tetragonal HfPd₂Pt (P4/mmm) by PBEsol -> volume 15.6 Å³ per atom
orthorhombic Sr₂AgAuCu₂Si₄ (C222) by HSEsol -> volume 18.3 Å³ per atom